Q: What does r2SCAN+D3(BJ) give for a substitutional S impurity at the Cl site (site 2 of 3) in TiN3Cl3 [No. 2] (1 of 12 replaced)?
A: The computed largest gap near EF is 1.114 eV and the computed occupied-unoccupied gap is 1.114 eV.

Task: estimate the PBEsol result for HgZn3S3Se(11-20) [No. 160] (slab thickness = 9.8 Å).
Answer: computed lowest direct bandgap 1.513 eV

Task: estimate the r2SCAN+SOC result for the neutral C interstitial in Ta7Mo [No. 2] (simulation box of 32 atoms).
Answer: electronic density of states near the Fermi level (within about 0.4 eV) 1.017 states/eV per atom

Task: estimate the HSE06 result for the neutral N interstitial in Hf2V3Co [No. 166] (24-atom supercell, referenced to the pure elements) (remark: doubtful: it includes the strain energy of another functional's geometry).
Answer: formation energy E_f -1.1 eV

Task: estimate the PBEsol result for CsLiMgS2 [No. 119].
Answer: bulk elastic modulus 28 GPa

Task: estimate the r2SCAN+rVV10 result for a neutral Co-on-Ge antisite defect (9-fold site) in La2CoGe2 [No. 12] (simulation box of 30 atoms).
Answer: electronic density of states near the Fermi level (within about 0.4 eV) 0.664 states/eV per atom, DOS spin polarization near EF -30.34 %, total magnetization of the cell 5.731 μB and max. atomic spin moment ms 1.573 μB

Q: What does HSE06 give for iron tetraphosphide(010) [No. 20] (slab thickness = 10.1 Å)?
A: The computed bandgap energy is 1.2 eV.
Experimentally, bulk FeP4 (monoclinic, P21/c) has a band gap of 0.32 eV (300 K, thermal gap, twice the resistivity activation energy, resistivity vs temperature).

Q: What does PBEsol give for a substitutional Hg impurity at the Al site (next to 3 Ir, 2 Ni and 3 Rh) in IrRhNiAl3 [No. 156] (1 of 18 replaced) (remark: doubtful)?
A: The substitution energy E_sub is 2.8 eV.

Q: What does WC give for a substitutional Sb impurity at the Nb site in double perovskite strontium aluminum niobate (1 of 4 replaced) (remark: doubtful: it includes the strain energy of another functional's geometry)?
A: The substitution energy E_sub is 6.1 eV.

Task: estimate the r2SCAN result for HfTa5W6 [No. 71].
Answer: computed bandgap energy 0.0 eV

Q: What does r2SCAN give for Ta substituting for Nb (site 2 of 2) in HfNb2Si2C5 [Cm] (1 in 6)?
A: The electronic density of states near the Fermi level (within about 0.4 eV) is 0.302 states/eV per atom.

Q: What does r2SCAN give for a substitutional Ir impurity at the Pt site (next to 3 Pt and 3 Te) in mitrofanovite Pt3Te4 (with 16.7% iridium)?
A: The electronic density of states near the Fermi level (within about 0.4 eV) is 0.362 states/eV per atom.